DFT results

We ran HSE06 on r2SCAN+rVV10 geometries on polar orthorhombic (Pca21) ZrO2 with Mo on 6.25% of the cation sites and compensating vacancies on 3.12% of the cation sites (stress-free, one quasi-random Zr29Mo2O64 cell) (remark: not checked against measurements) and found that its calculated energy band gap (counting any defect levels) is 3.21 eV.

When the Ruddlesden-Popper phase Ca2ZrO4 ((001)-oriented film, -2% in-plane biaxial strain, Pbca phase) is calculated with HSE06 on r2SCAN+rVV10 geometries (remark: not checked against measurements), the calculated energy band gap is 5.79 eV.

When F_i migration in cubic Pt (space group Fm-3m) is calculated with PBEsol + harmonic transition-state theory on rescaled r2SCAN geometries and vibrations (remark: not checked against measurements; run without spin, though r2SCAN would give the crystal moments; most of the impurity would be trapped at vacancies, so a measured diffusivity would be lower), the log10 of the diffusion coefficient in m²/s at 100 °C is -16.1, the log10 of the diffusion coefficient in m²/s at 400 °C is -11.7, the log10 of the diffusion coefficient in m²/s at 800 °C is -9.7, the Arrhenius activation energy E_a of diffusion at 400 °C is 0.73 eV and the log₁₀ of the diffusivity prefactor in m²/s at 400 °C is -6.3.

When the fragmentation of SnH into tin and hydrogen atoms in the vapor phase is calculated with PBE0-D3(BJ)//ωB97X-D3(BJ) (remark: not checked against measurements; an atom's spin-orbit lowering may be too small), the bond cleavage energy at 0 K is 2.47 eV.